When a Ga atom (neighbours O at 1.89, 1.92, 1.95 and 2.01 Å; H at 1.67 Å; nearest metal Ga at 3.00 Å; 1.67 Å from the defect) at interstitial H (charge -1; as H on metal; nearest metals Ga at 1.7 Å, Zn at 1.8 Å, Zn at 2.6 Å, In at 3.0 Å and Ga at 3.1 Å) in amorphous InGaZnO4 (cooled at 270 K/ps) is calculated with LAK on r2SCAN geometries (remark: such values missed their lab check; a learned potential made the glass; usually not the lowest form at this charge), the ⁷¹Ga quadrupole coupling constant (C_Q) is 19.6 MHz and the EFG asymmetry parameter η is 0.64.

We ran r²SCAN on a Ga atom (bonded to 4 O; 3.96 Å from the defect) at an O vacancy holding one H (charge +1; as H on metal; the missing O was bonded to 3 Ga; nearest metals Ga at 1.8 Å, Ga at 1.8 Å, Ga at 2.2 Å, Ga at 3.5 Å and Ga at 3.9 Å) in amorphous ternary oxide containing indium and gallium in a mole ratio of 1 to 5 (remark: such values missed their lab check; a learned potential made the glass) and found that its ⁷¹Ga quadrupole coupling constant (C_Q) is 21.7 MHz and its EFG asymmetry parameter η is 0.66.

When a Ga atom (neighbours O at 1.82, 1.84 and 1.94 Å; H at 1.56 Å; nearest metal In at 3.05 Å; 1.56 Å from the defect) at interstitial H (charge -1; as H on metal; nearest metals Ga at 1.6 Å, Ga at 2.1 Å, Ga at 3.1 Å, In at 3.2 Å and In at 3.2 Å) in amorphous In-Ga-Zn-O (In:Ga:Zn = 3:1:1) is calculated with HSE06 on r2SCAN geometries (remark: such values missed their lab check; a learned potential made the glass; usually not the lowest form at this charge), the ⁷¹Ga quadrupole coupling constant (C_Q) is 25.2 MHz and the EFG asymmetry parameter η is 0.58.

We ran HSE06 on r2SCAN geometries on a Ga atom (bonded to 4 O; 3.90 Å from the defect) at an O vacancy holding two H (charge 0; as two H on metals; the missing O was bonded to 2 In and 1 Ga; nearest metals Ga at 1.9 Å, In at 2.1 Å, In at 2.2 Å, Ga at 3.6 Å and In at 3.7 Å) in amorphous ternary oxide containing indium and gallium in a mole ratio of 1 to 1 (remark: such values missed their lab check; a learned potential made the glass) and found that its ⁷¹Ga quadrupole coupling constant (C_Q) is 26.5 MHz.

We ran r2SCAN with semicore states on a Ga atom (bonded to 5 O at 1.88 to 2.07 Å) in amorphous In-Ga-Zn-O (In:Ga:Zn = 2:1:3) (defect-free, melt-quenched sample 2) (remark: such values missed their lab check; a learned potential made the glass) and found that its ⁷¹Ga quadrupole coupling constant (C_Q) is 8.4 MHz.

When a Ga atom (bonded to 4 O at 1.80 to 1.89 Å) in amorphous In-Ga-Zn-O (In:Ga:Zn = 2:3:1) (defect-free, melt-quenched sample 2) is calculated with r²SCAN (remark: such values missed their lab check; a learned potential made the glass), the ⁷¹Ga quadrupole coupling constant (C_Q) is -15.2 MHz and the EFG asymmetry parameter η is 0.55.

We ran r²SCAN on a Ga atom (bonded to 5 O; 2.60 Å from the defect) at interstitial H (charge +1; as a hydroxyl; nearest metals Ga at 2.5 Å, Ga at 2.6 Å, In at 2.9 Å, In at 3.3 Å and Zn at 3.5 Å) in amorphous In-Ga-Zn oxide (In:Ga:Zn = 1:3:2) (remark: such values missed their lab check; a learned potential made the glass) and found that its ⁷¹Ga quadrupole coupling constant (C_Q) is 16.5 MHz and its EFG asymmetry parameter η is 0.73.

We ran r²SCAN on a Ga atom (bonded to 4 O; to 5 O without the defect; 2.64 Å from the defect) at an O vacancy holding two H (charge +2; as one H on metal and a hydroxyl; the missing O was bonded to 2 Ga and 2 Zn; nearest metals Ga at 1.8 Å, Zn at 2.2 Å, Ga at 2.3 Å, Zn at 2.5 Å and Ga at 3.2 Å) in amorphous ternary oxide containing gallium and zinc in a mole ratio of 5 to 1 (remark: such values missed their lab check; a learned potential made the glass) and found that its ⁷¹Ga quadrupole coupling constant (C_Q) is 23.4 MHz and its EFG asymmetry parameter η is 0.80.

We ran LAK on r2SCAN geometries on a Ga atom (bonded to 4 O; to 5 O without the defect; 3.89 Å from the defect) at an O vacancy (charge +2; the missing O was bonded to 2 In, 1 Ga and 1 Zn; nearest metals Zn at 1.9 Å, Ga at 2.0 Å, In at 2.4 Å, In at 2.6 Å and Ga at 3.3 Å) in amorphous In-Ga-Zn oxide (In:Ga:Zn = 2:1:2) (remark: such values missed their lab check; a learned potential made the glass) and found that its ⁷¹Ga quadrupole coupling constant (C_Q) is -21.7 MHz.

We ran LAK on r2SCAN geometries on a Ga atom (bonded to 4 O at 1.84 to 1.87 Å) (the lower in coupling of 2 such) in amorphous In-Ga-Zn-O (In:Ga:Zn = 2:2:1) (defect-free, melt-quenched sample 8) (remark: such values missed their lab check; a learned potential made the glass) and found that its ⁷¹Ga quadrupole coupling constant (C_Q) is 6.3 MHz.

When a Ga atom (bonded to 4 O; 3.46 Å from the defect) at an O vacancy holding one H (charge +1; as H on metal; the missing O was bonded to 3 In; nearest metals In at 2.0 Å, In at 2.0 Å, In at 2.2 Å, Ga at 3.5 Å and Zn at 3.7 Å) in amorphous In-Ga-Zn-O (In:Ga:Zn = 3:1:2) is calculated with HSE06 on r2SCAN geometries (remark: such values missed their lab check; a learned potential made the glass), the ⁷¹Ga quadrupole coupling constant (C_Q) is -13.1 MHz.

We ran r²SCAN on a Ga atom (bonded to 4 O; 3.52 Å from the defect) at an O vacancy (charge 0; the missing O was bonded to 3 Ga; nearest metals Ga at 1.6 Å, Ga at 1.8 Å, Ga at 2.4 Å, Zn at 2.7 Å and Ga at 3.5 Å) in amorphous In-Ga-Zn-O (In:Ga:Zn = 1:2:1) (remark: such values missed their lab check; a learned potential made the glass) and found that its ⁷¹Ga quadrupole coupling constant (C_Q) is -16.7 MHz and its EFG asymmetry parameter η is 0.81.

We ran HSE06 on r2SCAN geometries on a Ga atom (bonded to 4 O at 1.80 to 1.90 Å) in amorphous In-Ga-Zn-O (In:Ga:Zn = 4:1:1) (defect-free, melt-quenched sample 4) (remark: such values missed their lab check; a learned potential made the glass) and found that its ⁷¹Ga quadrupole coupling constant (C_Q) is -19.7 MHz.

When a Ga atom (bonded to 4 O at 1.79 to 1.97 Å) in amorphous-phase Ga2O3 (defect-free, melt-quenched sample 2) is calculated with HSE06 on r2SCAN geometries (remark: such values missed their lab check; a learned potential made the glass), the ⁷¹Ga quadrupole coupling constant (C_Q) is 36.2 MHz.

We ran LAK on r2SCAN geometries on a Ga atom (bonded to 5 O; 3.75 Å from the defect) at an O vacancy holding two H (charge 0; as two H on metals; the missing O was bonded to 1 In and 3 Zn; nearest metals Zn at 1.9 Å, Zn at 1.9 Å, In at 2.1 Å, Zn at 2.2 Å and In at 3.6 Å) in amorphous In-Ga-Zn-O (In:Ga:Zn = 5:1:6) (remark: such values missed their lab check; a learned potential made the glass) and found that its ⁷¹Ga quadrupole coupling constant (C_Q) is -22.3 MHz.

When a Ga atom (bonded to 5 O at 1.89 to 2.12 Å) in amorphous ternary oxide containing gallium and zinc in a mole ratio of 1 to 2 (defect-free, melt-quenched sample 1) is calculated with r²SCAN (remark: such values missed their lab check; a learned potential made the glass), the ⁷¹Ga quadrupole coupling constant (C_Q) is -23.6 MHz and the EFG asymmetry parameter η is 0.62.

We ran r²SCAN on a Ga atom (bonded to 4 O; 2.70 Å from the defect) at an O vacancy (charge +2; the missing O was bonded to 1 In and 2 Ga; nearest metals In at 2.2 Å, Ga at 2.7 Å, Ga at 2.8 Å, In at 3.3 Å and Ga at 3.5 Å) in amorphous In-Ga-Zn-O (In:Ga:Zn = 1:4:1) (remark: such values missed their lab check; a learned potential made the glass) and found that its ⁷¹Ga quadrupole coupling constant (C_Q) is -22.6 MHz and its EFG asymmetry parameter η is 0.71.

We ran r2SCAN with semicore states on a Ga atom (bonded to 5 O at 1.86 to 2.11 Å) in amorphous ternary oxide containing gallium and zinc in a mole ratio of 1 to 1 (defect-free, melt-quenched sample 1) (remark: such values missed their lab check; a learned potential made the glass) and found that its ⁷¹Ga quadrupole coupling constant (C_Q) is -12.4 MHz.

We ran r²SCAN on a Ga atom (neighbours O at 1.89, 1.90, 1.94 and 2.08 Å; H at 1.64 Å; nearest metal Zn at 2.76 Å; 1.64 Å from the defect) at interstitial H (charge -1; as H on metal; nearest metals Ga at 1.6 Å, Zn at 1.9 Å, Ga at 2.5 Å, Zn at 3.2 Å and Zn at 3.5 Å) in amorphous In-Ga-Zn oxide (In:Ga:Zn = 1:3:6) (remark: such values missed their lab check; a learned potential made the glass; usually not the lowest form at this charge) and found that its ⁷¹Ga quadrupole coupling constant (C_Q) is 23.5 MHz and its EFG asymmetry parameter η is 0.63.

We ran LAK on r2SCAN geometries on a Ga atom (bonded to 4 O; 3.56 Å from the defect) at interstitial H (charge -1; as H on metal; nearest metals Zn at 1.7 Å, In at 1.9 Å, Zn at 2.5 Å, In at 2.9 Å and Zn at 3.2 Å) in amorphous In-Ga-Zn oxide (In:Ga:Zn = 1:1:4) (remark: such values missed their lab check; a learned potential made the glass; usually not the lowest form at this charge) and found that its ⁷¹Ga quadrupole coupling constant (C_Q) is 11.8 MHz.

When a Ga atom (bonded to 4 O; 3.09 Å from the defect) at interstitial H (charge -1; as a hydroxyl; nearest metals Zn at 2.3 Å, Zn at 2.6 Å, Zn at 2.6 Å, In at 2.7 Å and Ga at 3.0 Å) in amorphous In-Ga-Zn-O (In:Ga:Zn = 5:1:3) is calculated with LAK on r2SCAN geometries (remark: such values missed their lab check; a learned potential made the glass; it may ionize in a larger cell; metals trap two of the electrons, and in HSE06 such forms are almost never as stable as charge +1), the ⁷¹Ga quadrupole coupling constant (C_Q) is 15.0 MHz.

When a Ga atom (bonded to 4 O; 3.16 Å from the defect) at interstitial H (charge +1; as a hydroxyl; nearest metals Ga at 2.4 Å, Zn at 2.5 Å, Ga at 3.2 Å, In at 3.3 Å and In at 3.6 Å) in amorphous In-Ga-Zn-O (In:Ga:Zn = 1:1:2) is calculated with LAK on r2SCAN geometries (remark: such values missed their lab check; a learned potential made the glass), the ⁷¹Ga quadrupole coupling constant (C_Q) is 21.5 MHz.

We ran HSE06 on r2SCAN geometries on a Ga atom (bonded to 4 O; 3.72 Å from the defect) at an O vacancy (charge +2; the missing O was bonded to 2 In, 1 Ga and 1 Zn; nearest metals Ga at 2.0 Å, In at 2.1 Å, In at 2.5 Å, Zn at 2.6 Å and Zn at 3.2 Å) in amorphous In-Ga-Zn oxide (In:Ga:Zn = 4:2:3) (remark: such values missed their lab check; a learned potential made the glass) and found that its ⁷¹Ga quadrupole coupling constant (C_Q) is 9.5 MHz.